{"formula": "low-density amorphous InGaZnO4 (5.24 g/cm³)", "case": "Zn atom (bonded to 3 O; to 4 O without the defect; 1.80 Å from the defect) at an O vacancy holding one H (charge -1; as H on metal; the missing O was bonded to 2 In and 2 Zn; nearest metals In at 1.7 Å, Zn at 1.8 Å, In at 2.1 Å, Zn at 2.3 Å and Ga at 3.4 Å)", "xc": "r²SCAN", "remark": "not checked against measurements; a learned potential made the glass; it may ionize in a larger cell; metals trap two of the electrons, and in HSE06 such forms are almost never as stable as charge +1; without the cell's charged background, about 0.2 eV higher per unit of positive charge; with the core hole its sign may differ", "Zn 1s binding energy shift without final-state effects, relative to the Zn average in the defect-free film [eV]": 0.68, "Zn 1s binding energy shift without final-state effects, relative to the same atom in the absence of the defect [eV]": 0.54}
{"formula": "amorphous oxide with a metal composition of In:Ga:Zn = 1:1:4", "case": "Zn atom (with a share of the trapped electrons; neighbours O at 2.00, 2.01 and 2.03 Å; nearest metal Zn at 2.58 Å; 3.85 Å from the defect) at interstitial H (charge -1; as a hydroxyl; nearest metals Zn at 2.5 Å, In at 2.5 Å, Zn at 2.6 Å, Zn at 2.6 Å and In at 2.7 Å)", "xc": "r²SCAN", "remark": "not checked against measurements; a learned potential made the glass; it may ionize in a larger cell; metals trap two of the electrons, and in HSE06 such forms are almost never as stable as charge +1; includes a lasting rearrangement of the glass; without the cell's charged background, about 0.2 eV higher per unit of positive charge; with the core hole its sign may differ", "Zn 1s binding energy shift without final-state effects, relative to the Zn average in the defect-free film [eV]": 0.73, "Zn 1s binding energy shift without final-state effects, relative to the same atom in the absence of the defect [eV]": 0.56}